First-principles data

When VRh (Cmmm, No. 65) ((001) in-plane biaxial strain of -1%) is calculated with r²SCAN, the lattice constant a is 5.681 Å, the lattice constant b is 6.634 Å, the c lattice constant is 2.817 Å, the density is 9.626 g cm⁻³, the average distance from each atom to its closest neighbor is 2.471 Å and the minimum distance from Rh to its nearest neighbors is 2.621 Å.

When In<sub>3</sub>AlP<sub>3</sub>As (P3m1, No. 156) is calculated with HSE, the lattice constant a is 4.120 Å, the c lattice constant is 13.57 Å, the density is 4.489 g cm⁻³, the average distance from each atom to its closest neighbor is 2.495 Å, the minimum distance from Al to its nearest neighbors is 2.372 Å and the longest Al–neighbour distance in the first coordination sphere is 2.475 Å.

When Mo<sub>2</sub>Au (I4/mmm, No. 139) (under an applied pressure of 5 GPa) is calculated with r²SCAN, the lattice constant a is 2.663 Å, the c lattice constant is 13.37 Å, the density is 13.62 g cm⁻³, the average distance from each atom to its closest neighbor is 2.663 Å, the minimum distance from Au to its nearest neighbors is 2.663 Å and the longest Au–neighbour distance in the first coordination sphere is 2.914 Å.

We ran HSE on LaPS (Pnma, No. 62) (uniaxially strained by -1.5% along [100]) and found that its lattice constant a is 5.613 Å, its lattice constant b is 5.595 Å, its c lattice constant is 17.36 Å, its density is 4.920 g cm⁻³, its average distance from each atom to its closest neighbor is 2.651 Å and its minimum distance from S to its nearest neighbors is 2.847 Å.

When YTeF (P6<sub>3</sub>/mmc, No. 194) (uniaxially strained by +3.6% along [11-20]) is calculated with HSE, the lattice constant a is 4.145 Å, the c lattice constant is 19.55 Å, the density is 5.246 g cm⁻³, the average distance from each atom to its closest neighbor is 2.671 Å, the minimum distance from Y to its nearest neighbors is 2.326 Å and the longest Y–neighbour distance in the first coordination sphere is 3.029 Å.

We ran HSE on AgCd<sub>2</sub>AlSe<sub>4</sub> (Cm, No. 8) (uniaxially strained by -1.5% along [100]) and found that its lattice constant a is 15.23 Å, its lattice constant b is 4.200 Å, its c lattice constant is 7.431 Å, its density is 5.225 g cm⁻³, its average distance from each atom to its closest neighbor is 2.498 Å and its minimum distance from Cd to its nearest neighbors is 2.576 Å.

We ran HSE on Cd<sub>2</sub>Zn<sub>3</sub>STe<sub>4</sub> (R3m, No. 160) and found that its lattice constant a is 4.356 Å, its c lattice constant is 53.84 Å, its density is 5.423 g cm⁻³, its average distance from each atom to its closest neighbor is 2.608 Å, its minimum distance from Te to its nearest neighbors is 2.639 Å and its longest Te–neighbour distance in the first coordination sphere is 2.810 Å.

We ran r²SCAN on TaVSi6C8 (Pm) (+1.5% uniaxial strain along [100]) and found that its lattice constant a is 5.470 Å, its lattice constant b is 3.106 Å, its c lattice constant is 10.61 Å, its density is 4.648 g cm⁻³, its average distance from each atom to its closest neighbor is 1.909 Å and its minimum distance from Ta to its nearest neighbors is 2.045 Å.